Computed values

LiRuBr6 (R-3) by SevenNet-l3i5 (machine-learned potential) (remark: not the ground state; without LO-TO splitting) -> highest Γ-point phonon frequency 203 cm-1
AuIn₂LaO₆ (P1̄, triclinic) by MACE-MPA-0 (machine-learned potential) (remark: without LO-TO splitting) -> highest Γ-point phonon frequency 576 cm-1